1T-chromium ditelluride, on the lattice of RhTe2 by rVV10 => density of states at the Fermi level 0.607 states/eV per atom, mean carrier speed at the Fermi energy 5.087 10⁵ m/s, spin polarization near the Fermi level 29.28 %, highest spin moment of any atom 2.704 μ_B
RuCoNi in I4mm by LDA => density of states at the Fermi level 1.480 states/eV per atom, mean carrier speed at the Fermi energy 2.942 10⁵ m/s, spin polarization near the Fermi level -4.68 %, highest spin moment of any atom 0.849 μ_B
trigonal WTiN2 in P3m1, trigonal by PBEsol => density of states at the Fermi level 0.562 states/eV per atom
tetragonal CrFeZnIn in P4mm, tetragonal by PBE+rVV10L => density of states at the Fermi level 0.474 states/eV per atom, mean carrier speed at the Fermi energy 2.667 10⁵ m/s, spin polarization near the Fermi level 10.06 %, highest spin moment of any atom 3.046 μ_B